Computed values

Within r2SCAN, ZrPd2Au (I4/mmm) (at 10 GPa) is found to have a volume of 15.9 Å³/atom.
Within r2SCAN+D3(BJ)-ATM, SrHfO₃ (strontium hafnium oxide) (#12) is found to have a volume of 15.0 Å³/atom.
Ag2HgSiO4 (I-42m) was studied in r2SCAN, where its volume equals 14.5 Å³/atom.
InGaAlSbP4 (Pm) was studied in PET-OMat-S (machine-learned potential), where its volume equals 24.1 Å³/atom.
BaSbO₃ (#146) was studied in r2SCAN+D4, where its volume equals 17.0 Å³/atom.
TePI (#156) was studied in PET-MAD-S 1.6+D3(BJ) (machine-learned potential), where its volume equals 29.6 Å³/atom.
Within SCAN+rVV10, ScZrCo₄ (#216) is found to have a volume of 12.9 Å³/atom.
CsTlCu₂Br₃Cl (#1) was studied in LDA, where its volume equals 30.1 Å³/atom.
SnSi4C (Imm2) (at 8 GPa) was studied in PET-OMat-S (machine-learned potential), where its volume equals 17.4 Å³/atom.
Within HSE06, MnAl (manganese aluminum) (#221) (-1.6% biaxial strain in the (110) plane) is found to have a volume of 14.5 Å³/atom.
Within r2SCAN, BSi₂As (#122) (+1.5% biaxial strain in the (001) plane) is found to have a volume of 16.6 Å³/atom.
Hg4CdSe2Te3 (Imm2) was studied in r2SCAN, where its volume equals 32.9 Å³/atom.
ZrSi₅C₄Ge₂ (#156) was studied in HSE06, where its volume equals 14.1 Å³/atom.
Within HSE06, Ta₄W₃Al (#47) is found to have a volume of 16.8 Å³/atom.
Zr₂AuGa (#25) was studied in PET-OMat-S (machine-learned potential), where its volume equals 19.5 Å³/atom.
GeNb2SiSb2 (P-4m2) was studied in r2SCAN-L, where its volume equals 18.8 Å³/atom.